First-principles data

## Sr2HfSnO6 (space group I4/m)
PW91 results
average volume per atom: 14.0 A^3/atom

## barium yttrium tantalate (space group P4/mmm), uniaxial strain ∥ [110]: +2%, transverse dimensions constant
GGA-PBE results
remark: doubtful
hole conductivity effective mass (directional harmonic mean): 0.709 m_0

## B1 lanthanum arsenide, under biaxial strain of -2% in the (001) plane
GGA-PBEsol results
remark: without LO-TO splitting
ω_max(Γ): 152 cm⁻¹

## NaBa3N (space group P63/mmc)
PET-MAD-S 1.6 (machine-learned potential) results
average volume per atom: 42.3 A^3/atom

## Cd2SSe (space group P-4m2), under biaxial strain of +1.5% in the (001) plane
PET-OMat-S (machine-learned potential) results
strain energy: 1.696 meV/atom
average in-plane stress (tensile positive): 0.641 GPa

## Mo2Cr2CN3 (space group P3m1), +0.5% biaxial strain in the (10-10) plane
PET-OMat-S (machine-learned potential) results
average volume per atom: 9.3 A^3/atom

## HfZr3O8 (space group C222)
HSEsol results
calculated direct gap E_g,dir: 5.577 eV

## indium monoselenide, nanosheet, ε_biax = -1.5% in plane
PET-OMAD-S (machine-learned potential) results
strain energy: 3.370 meV/atom
mean in-plane stress (σ_xx + σ_yy)/2 (negative in compression): -1.066 N/m